* isolated neutral Ne–Nb diatomic system, spin treatment: unrestricted, state: lowest found: scalar-relativistic LDA (remark: unlike r2SCAN's) net number of unpaired spins (1.4 Å apart) 3, net number of unpaired spins (1.5 Å apart) 3
* isolated neutral Al–Hf diatomic system, spin treatment: unrestricted, state: lowest found: scalar-relativistic r²SCAN net number of unpaired spins (2 Å apart) 1
* isolated neutral Rh–Cd diatomic system, spin treatment: unrestricted, state: lowest found: scalar-relativistic r²SCAN net number of unpaired spins (1.8 Å apart) 1, net number of unpaired spins (2 Å apart) 1, net number of unpaired spins (2.2 Å apart) 1
* isolated neutral Ba–Au diatomic system, spin treatment: unrestricted, state: lowest found: scalar-relativistic r²SCAN net number of unpaired spins (1.5 Å apart) 1, net number of unpaired spins (1.6 Å apart) 1, net number of unpaired spins (1.8 Å apart) 1, net number of unpaired spins (2 Å apart) 1, net number of unpaired spins (2.2 Å apart) 1, net number of unpaired spins (2.4 Å apart) 1
* isolated neutral Ti–Mn diatomic system, spin treatment: unrestricted, state: lowest found: scalar-relativistic r²SCAN net number of unpaired spins (1.1 Å apart) 1, net number of unpaired spins (1.2 Å apart) 1, net number of unpaired spins (1.3 Å apart) 1, net number of unpaired spins (1.4 Å apart) 1, net number of unpaired spins (1.5 Å apart) 1
* free pair of neutral sulfur atoms, spin treatment: unrestricted, state: lowest found: scalar-relativistic r²SCAN net number of unpaired spins (1.5 Å apart) 2, net number of unpaired spins (1.6 Å apart) 2, net number of unpaired spins (1.8 Å apart) 2
* isolated neutral C–Kr diatomic system, spin treatment: unrestricted, state: lowest found: scalar-relativistic r²SCAN net number of unpaired spins (0.4 Å apart) 4, net number of unpaired spins (0.45 Å apart) 2, net number of unpaired spins (0.5 Å apart) 2, net number of unpaired spins (0.6 Å apart) 2, net number of unpaired spins (0.7 Å apart) 2, net number of unpaired spins (0.8 Å apart) 2
* isolated neutral Ar–I diatomic system, spin treatment: unrestricted, state: lowest found: scalar-relativistic r²SCAN (remark: spin-contaminated, so the true ground state's may differ) net number of unpaired spins (0.25 Å apart) 1
* isolated neutral S–Mo diatomic system, spin treatment: unrestricted, state: lowest found: scalar-relativistic LDA (remark: unlike r2SCAN's) net number of unpaired spins (0.9 Å apart) 0.00, net number of unpaired spins (1.4 Å apart) 2, net number of unpaired spins (1.5 Å apart) 2, net number of unpaired spins (1.6 Å apart) 2, net number of unpaired spins (1.8 Å apart) 2
* isolated neutral Si–Ti diatomic system, spin treatment: unrestricted, state: lowest found: scalar-relativistic ωB97M-V (remark: unlike r2SCAN's) net number of unpaired spins (0.3 Å apart) 4, net number of unpaired spins (2 Å apart) 0.00
* isolated neutral Co–Zn diatomic system, spin treatment: unrestricted, state: lowest found: scalar-relativistic MP2 (remark: less sure, as one determinant describes the pair poorly; unlike r2SCAN's) net number of unpaired spins (1.3 Å apart) 3
* isolated neutral Mg–Ir diatomic system, spin treatment: unrestricted, state: lowest found: scalar-relativistic r²SCAN net number of unpaired spins (1.4 Å apart) 1, net number of unpaired spins (1.5 Å apart) 1, net number of unpaired spins (1.6 Å apart) 1, net number of unpaired spins (1.8 Å apart) 1, net number of unpaired spins (2.2 Å apart) 3
* isolated neutral B–Mg diatomic system, spin treatment: unrestricted, state: lowest found: scalar-relativistic r²SCAN net number of unpaired spins (0.7 Å apart) 3, net number of unpaired spins (0.8 Å apart) 3, net number of unpaired spins (0.9 Å apart) 3, net number of unpaired spins (1 Å apart) 3, net number of unpaired spins (1.1 Å apart) 3, net number of unpaired spins (1.2 Å apart) 3
* isolated neutral Zn–W diatomic system, spin treatment: unrestricted, state: lowest found: scalar-relativistic MP2 (remark: unlike r2SCAN's) net number of unpaired spins (1.2 Å apart) 4
* isolated neutral Li–Sc diatomic system, spin treatment: unrestricted, state: lowest found: scalar-relativistic r²SCAN net number of unpaired spins (0.7 Å apart) 2, net number of unpaired spins (0.8 Å apart) 2, net number of unpaired spins (0.9 Å apart) 2, net number of unpaired spins (1 Å apart) 2, net number of unpaired spins (1.1 Å apart) 2, net number of unpaired spins (1.2 Å apart) 2
* an isolated pair of neutral Co and Pt atoms, lowest electronic state found, spin-unrestricted: scalar-relativistic Hartree-Fock (remark: unlike r2SCAN's) net number of unpaired spins (0.6 Å apart) 3, net number of unpaired spins (1.5 Å apart) 5, net number of unpaired spins (1.6 Å apart) 5